Compound	System	Method	Remark	Lowest principal component of the activation elastic dipole tensor, transition state minus the orientation average of the ground state (positive if the crystal expands) [eV]	Second-largest eigenvalue of the migration dipole tensor P_sad − ⟨Pgs⟩, ground state averaged over its orientations, positive sign for dilation [eV]	Maximum eigenvalue of the elastic dipole difference P_saddle − ⟨Pgs⟩, with ⟨ ⟩ the average over orientations (positive = expansive) [eV]
CuAu-type In0.5Ga0.5As	diffusion of interstitial bromine, an ordered alloy, path: the lowest for long-range travel within one plane, charge +1	HSE06 hybrid DFT	a rival form or path lies close; not checked against measurements	-2.5	-0.9	8.9